Crystal; Space group; System; Method; Remark; Result
loss of one F atom from adsorbed OC(O)CC(O)CFO to the Cu(111) surface, leaving OC(O)CC(O)CO* and F*; -; -; rev-vdW-DF2; a lower path, on which other bonds change too, may exist; "C-F distance in the transition state (breaking bond) 1.68 Å; magnitude of the transition state's imaginary frequency (rigid slab) 174 cm-1; net Bader charge on the adsorbate in the transition state -1.48 e; zero-point correction to the forward barrier -0.11 eV"
the reactant complex of the gas-phase ligand exchange RhCl3 + AlI3 → RhCl2I + AlClI2; -; singlet; r²SCAN-D4//ωB97X-D3(BJ); "not checked against measurements; a ground state's spin is unsure"; enthalpy at 298 K relative to the separated reactants -44.1 kJ/mol
Si(100)-(2×1):Cl with one Cl on each dimer atom; -; "etch step Cl(g) → Cl (on the site's own Si), with the surface's Ge-Si (the named bond) parted (the first reaction of Cl• near the Si-Ge back bond of (*Ge)(*Si)SiCl2; once the site has reacted with 1 Cl2; Ge in place of one of the site's Si neighbours), 1.18 nm² supercell"; rev-vdW-DF2//r²SCAN+rVV10; "r2SCAN+rVV10 missed its lab check on barriers; another bond may react more easily; includes the strain of a crowded layer; semilocal DFT tends to lower or remove radicals' barriers; the path was followed in a higher electronic state; the saddle may be that of another motion"; "activation barrier (from the adsorbed state) 0.04 eV; reverse barrier 1.97 eV"
surface vacancy on fcc Al(110); -; larger supercell (160 sites), unreconstructed surface; RPBE; "not checked against measurements; this ideal face wouldn't be stable in equilibrium"; formation energy (against the bulk) 0.18 eV
isolated neutral Rb–Ba atom pair; -; lowest electronic state found, classical scattering, repulsive part of the potential, Ba projectile on a stationary Rb target, lab-frame energy; scalar-relativistic r²SCAN; not checked against measurements; "nuclear stopping cross section (at 261 eV) 751 eV Å²; nuclear stopping cross section (at 782 eV) 1340 eV Å²; nuclear stopping cross section (at 2607 eV) 2330 eV Å²; nuclear stopping cross section (at 7820 eV) 3690 eV Å²"
single Cu adatom on the W(110) surface alloy with 25 at.% Ti in the outermost layer; -; -; r²SCAN+rVV10; "this method missed its lab check on metal adatoms; the added element's arrangement is assumed"; adsorption energy from the free atom (negative if bound) -4.012 eV
a-Ga2O3 with interstitial O; -; at a site where it relaxes in charge state 0 to a peroxide ion, with O–Ga bonds of 1.92 and 2.08 Å on one O and 1.89 and 2.10 Å on the other; HSE06; "a learned potential made the glass; not checked against measurements, and a related check on crystals missed; one site in one model; includes a lasting rearrangement of the glass"; transition level above valence band (0/-2) 2.00 eV
Cl_O in a-InGaZnO4 (cooling rate 270 K/ps); -; oxygen position formerly bound to one gallium (1.82 Å) and two indium atoms (2.14, 2.32 Å); r2SCAN; "a learned potential made the glass; not checked against measurements; one site in one model; includes a lasting rearrangement of the glass"; "reaction energy of filling the O vacancy (negative if favourable) (from ½Cl2, charge 0 when empty and +1 when filled, Fermi level at the conduction band minimum) -2.02 eV; reaction energy of filling the O vacancy (negative if favourable) (from ½Cl2, charge +2 when empty and +1 when filled, Fermi level at the conduction band minimum) -1.58 eV"
zinc-blende Ge0.5Si0.5; -; Au incorporated on the Ge sublattice; r²SCAN with HSE06 band edges; -; zero phonon line (hole capture at charge -1) 0.57 eV
amorphous oxide with a metal composition of In:Ga:Zn = 5:1:3; -; "In atom (neighbours O at 2.09, 2.10, 2.15, 2.15 and 2.27 Å; nearest metal Zn at 3.09 Å; 5.23 Å from the defect) at an O vacancy (charge +1; the missing O was bonded to 3 In and 1 Zn; nearest metals Zn at 1.8 Å, In at 2.2 Å, In at 2.3 Å, In at 2.5 Å and In at 3.6 Å)"; HSE06 on r²SCAN geometries; "a learned potential made the glass; it may ionize in a larger cell; this form is never the stable one in HSE06"; "net s spin on the atom (in its PAW sphere) 0.003 electrons; net p spin on the atom (in its PAW sphere) 0.001 electrons; net d spin on the atom (in its PAW sphere) 0.000 electrons"
a free-standing (111) film of 2 cation layers cut from brookite (Pbca) TiO2; -; indexed on a 9.2 × 5.4 × 5.1 Å cell, bare; r²SCAN on r²SCAN+rVV10 geometries; not checked against measurements; "surface energy (mean of both faces) 0.99 J/m2; magnitude of the difference between its faces' vacuum levels 0.11 eV"
Ir3Ta; Pm-3m; antiphase boundary with (111) as its boundary plane, R = 1/2[1-10]; RPBE on r²SCAN geometries; the same calculation in r2SCAN missed its lab check; fault energy 711 mJ/m²
a-SiCN:H with 39 at.% H (modeled as Si36N22C28H54); -; reaction Si-C + NH3 → Si-NH2 + H-C of one molecule with one Si-C bond, for one 1.96 Å Si–C bond selected for low transition-state energy, attacked Si coordinated by 1 N and 3 C, leaving C by 1 H and 3 Si, at 102°, 111° and 121° to the breaking bond; r²SCAN+rVV10; the glass is a bond-switching model; "zero-point correction to the energy of the molecule beside the bond before it reacts (relative to the free gas and the empty glass) 0.07 eV; zero-point correction to the transition-state energy (relative to the free gas and the empty glass) 0.10 eV; zero-point correction to the reaction energy (from the free gas and the empty glass) 0.09 eV"
TS2 for Si–Sn bond cleavage in Si(OH)3-SnH3 (SiGeSn cluster model) by aqueous OH⁻; -; "3 further explicit waters, etchant at 1 mol/L, associative path; at this point: Si-Sn breaks"; B3LYP-D4/C-PCM; -; "Si-Sn distance (bond to the leaving group) 2.882 Å; magnitude of the imaginary frequency 134 cm-1"
benzene adsorbed on amorphous SiO2 with 4.1 Si-CH3 per nm²; -; molecularly adsorbed at 0.69 per nm²; r²SCAN+rVV10; "not checked against measurements; one small patch, and a learned potential made the glass"; adsorption energy (negative if bound) -0.59 eV
unsupported 5-cation-layer (110) slab cleaved from ferroelectric o-HfO2 (Pca21); -; bulk P ∥ c, clean slab; one-shot HSE06 on r²SCAN+rVV10 orbitals and geometries; not checked against measurements; "surface energy (mean of both faces) 1.78 J/m2; energy relative to the bulk monoclinic (P21/c) phase 880.7 meV per cation; energy of the crystal that it was cut from relative to the bulk monoclinic (P21/c) phase 71.9 meV per cation"
gaseous Ru(CO)3(NMe3); -; name: tricarbonyl(trimethylamine)ruthenium; binary-encounter-Bethe (BEB) theory on Hartree-Fock orbitals with an ωB97M-V threshold; "not checked against measurements; Hartree-Fock's electronic state may differ from DFT's"; "electron-impact ionization rate coefficient (Maxwellian electrons, kT = 2 eV) 9.3e-16 m³/s; electron-impact ionization rate coefficient (Maxwellian electrons, kT = 3 eV) 5.4e-15 m³/s; electron-impact ionization rate coefficient (Maxwellian electrons, kT = 5 eV) 3e-14 m³/s; electron-impact ionization rate coefficient (Maxwellian electrons, kT = 10 eV) 1.5e-13 m³/s"
Ta6Ga5; P63/mmc; relaxed using the r2SCAN functional; HSE06 + Boltzmann transport with a constant mean free path; the same calculation in r2SCAN missed its lab check; "ordinary weak-field Hall coefficient at 295 K (negative if electron-like) (field along a) 6.80 ×10⁻¹⁰ m³/C; ordinary weak-field Hall coefficient at 295 K (negative if electron-like) (field along c) 7.10 ×10⁻¹⁰ m³/C; ordinary weak-field Hall coefficient at 295 K (negative if electron-like) (averaged over directions) 6.90 ×10⁻¹⁰ m³/C"
C; Fd-3m; in biaxial tension in (110), equal strains in the plane, free along its normal; HSE06 on r²SCAN geometries; not checked against measurements; ideal biaxial strength (estimated at r2SCAN's peak strain) 101.8 GPa
isolated neutral Nb–Os atom pair; -; collision: head-on, energy: CM frame, electronic state: lowest found; scalar-relativistic PBE0; "not checked against measurements; lacks spin-orbit coupling, which matters here"; "distance of closest approach (at 1 eV) 1.647 Å; distance of closest approach (at 3 eV) 1.605 Å; distance of closest approach (at 10 eV) 1.507 Å; distance of closest approach (at 30 eV) 1.361 Å; distance of closest approach (at 100 eV) 1.152 Å"
gaseous TaO2H; -; name: hydridodioxotantalum; B2GP-PLYP-D3(BJ)//ωB97X-D3(BJ); not checked against measurements; "adiabatic ionization energy (the cation is rearranged) 8.00 eV; vertical electron affinity 1.97 eV; adiabatic electron affinity 2.12 eV; anion vertical detachment energy 2.29 eV"
fluorinated α-Al2O3(0001), with 15.3 bridging F per nm²; -; recoil ejection of AlF from the surface, kick along the outward normal to the group AlF as a whole with ligands that it shared with its neighbours, which has 3 Al-O, 2 Al-F and 1 F-Al bonds to the surface and whose Al lies 0.84 Å below the highest atom, 1.37 nm² cell at 0 K; r2SCAN; -; "mean Bader charge of the Al bonded to it (before the kick) 2.53 e; mean Bader charge of the F bonded to it (before the kick) -0.86 e; mean Bader charge of the O bonded to it (before the kick) -1.66 e"
Mg_Ga defect near the interface between amorphous HfO2 and the amorphous InGa3Zn2O8 beneath it; -; in the amorphous InGa3Zn2O8, 2.9 Å away from interface 1; TASK; "one site in one model; the same calculation in HSE06 missed its lab check"; "transition level above valence band of amorphous InGa3Zn2O8 (+1/0) 0.04 eV; transition level above valence band of amorphous InGa3Zn2O8 (0/-1) 0.67 eV"
TaNiGe; Pnma; r²SCAN geometry, b < a < c setting; PBEsol; -; mean Fermi velocity 3.10 ×10⁵ m/s